First-principles data

2H-VS$_{2}$ was studied in OFR2, where its net moment equals 0.31 μB per atom.